Computed values

[DFT-PBEsol] polar orthorhombic (Pca21) HfO2 with Sc on 12.5% of the cation sites and Ta on 12.5% of the cation sites, cell and ions relaxed to zero stress, single Hf24Sc4Ta4O64 SQS cell (remark: not checked against measurements): Hill average of the bulk modulus, KH = 210 GPa, polycrystalline shear modulus in the Hill approximation = 110 GPa